r2SCAN predicts that tricopper silicide (space group Pm-3m) has an electronic DOS in a window of about ±0.2 eV centered on the Fermi energy of 0.271 states/eV per atom and an average vF of 10.17 10⁵ m/s.

mBEEF gives Nb2P3 (space group P-6m2) a volume of 16.7 Å³/atom.

PET-MAD-S 1.6+D3(BJ) (machine-learned potential) predicts that OPYZn (space group R-3m) (+6.75% shear strain between [1-100] and [11-20]) has a lowest Γ-point phonon frequency excluding acoustic modes (imaginary reported as negative) of 86.68 1/cm.

r2SCAN predicts that AlN4Sc2Y (space group R-3m) (+1.6% biaxial strain in the (10-10) plane, other dimensions held) has an energy difference ΔE with respect to the unstrained lattice of 8.956 meV atom⁻¹ and a mean in-plane stress (negative in compression) of 7.580 GPa.

r2SCAN predicts that Lu2C3N6 (space group R-3c) (+1.6% uniaxial strain along [1-100]) has a lowest Γ-point phonon frequency excluding acoustic modes (imaginary reported as negative) of 51.64 1/cm, a mean electronic dielectric constant ε∞ of 3.618 and a mean long-wavelength refractive index of 1.902.

PBEsol gives Pd3Pt4Si (space group I4/mmm) (+2.25% shear strain between [110] and [001]) an electronic DOS in a window of about ±0.2 eV centered on the Fermi energy of 0.993 states/eV per atom, an energy difference ΔE with respect to the unstrained lattice of 1.989 meV atom⁻¹ and a shear stress of 1.989 GPa.

MACE-MPA-0 (machine-learned potential) gives Al4PAsSb2 (space group Cm) a bulk elastic modulus of 64 GPa.

PET-OMat-S+D3(BJ) (machine-learned potential) gives FLiPbTe (space group P4/nmm) (at 6 GPa) a volume of 19.3 Å³/atom.